At the PBEsol level, Co2FeMnNi4 (Pmm2) (under uniaxial strain of +0.5% in the [001] direction) shows a magnetic moment of 1.30 μB per atom. At the PBE level, SnReS4 (P-6m2) (at 1 GPa) shows a density of states within about 0.2 eV of the Fermi level of 0.397 states/eV per atom. According to rev-vdW-DF2, WReS4 (P-6m2) has a formation energy of -0.67 eV per atom. According to AM05, O5TaV (I4mm) (under 6 GPa) has a calculated smallest direct gap of 0.167 eV. According to r2SCAN, Cd5MnS5Se (P3m1) (under 0.5 GPa) has a hole mass (harmonic mean over directions) of 0.489 m_e and a largest spin moment on one atom of 4.332 μB. At the r²SCAN+rVV10 level, S4SiZr (Cmmm) shows a density of states within about 0.2 eV of the Fermi level of 0.100 states/eV per atom. According to PBE0@PBE, Cd3Mg3SeTe5 (P3m1) (+1.2% biaxial strain parallel to (10-10)) has a calculated band gap of 2.01 eV. According to SevenNet-l3i5+D3(BJ) (machine-learned potential), ordered Hf0.4Zr0.6O2 (R-3m) (+1.5% biaxial strain parallel to (11-20)) has an energy relative to the unstrained cell of 5.753 meV/atom and a mean in-plane stress, positive in tension of 5.611 GPa.